DFT results

At the GGA-PBEsol level, BrFe<sub>2</sub>P (space group R-3m) shows a lattice constant a of 3.424 Å, a lattice constant c of 17.23 Å, a density of 6.336 g/cm³ and a mean distance to the nearest neighbour of 2.330 Å.